Calculations on AlN (wurtzite), Mg content 16.7% and Ti content 16.7% of cation sites (stress-free, one quasi-random Al32Mg8Ti8N48 cell, uniform polarization reversal through the layered hexagonal structure) with DFT-PBEsol (remark: not checked against measurements) yield a ferroelectric switching barrier of 68.8 meV per formula unit, a reaction energy of polarization switching, E_final − E_initial, without dopant rearrangement of -1.4 meV per formula unit and a Ps along c (ΔP/2) of 123.2 μC/cm².
With DFT-PBEsol, we obtain for fluorine diffusing interstitially in disilicon dinitride oxide (space group Cmc2_1, #36) (path: the lowest for long-range travel along one line, charge -1) (remark: not checked against measurements) a lowest principal value of the elastic dipole difference, saddle point minus orientation-averaged ground state (positive = expansive) of -6.7 eV, a ΔP2 (ΔP1 ≤ ΔP2 ≤ ΔP3), principal values of the saddle-point elastic dipole minus the orientation-averaged ground-state dipole, positive = expansive of 3.5 eV and a largest eigenvalue of ΔPij = Pij(saddle) − ⟨Pij(ground state)⟩ averaged over orientations (positive for lattice expansion) of 10.7 eV.
Calculations on a polar o-phase (Pca21) ZrO2 (011) film with 4 layers of metal ions and vacuum on both sides (polar axis c, with 3 H2O taken up on each face and 1 × (H⁺ taken off on the positive face and H⁺ added on the negative face) per 38 Å² cell) with r²SCAN+rVV10 (remark: not checked against measurements; some molecules are loosely bound and turn easily; sensitive to the arrangement of H; the k-mesh can miss a band edge) yield an ionization energy at the positive polar face of 6.71 eV, an IE of the P⁻ face of 6.68 eV, an EA (positive polar face) of 2.24 eV, an electron affinity of the negative polar surface of 2.21 eV and a calculated band gap Eg (counting any surface states) of 4.47 eV.
With r²SCAN+rVV10, we obtain for single Ru atom on unsupported 1H-phase WS2 monolayer with one W atom removed (remark: this method missed its lab check) an E_bind at the most favourable binding site, free-atom reference, positive when bound of 10.43 eV, a penetration transition-state energy vs. free atom of -5.30 eV, an E_f at the lowest-energy site (μ_Ru = bulk Ru) of -3.76 eV, a transition-state energy for passing through the sheet, relative to bulk Ru of 1.37 eV, an energy at the most stable site relative to an adatom on the pristine sheet of -7.90 eV and an energy at the through-sheet saddle point with respect to an adatom on the defect-free sheet of -2.78 eV.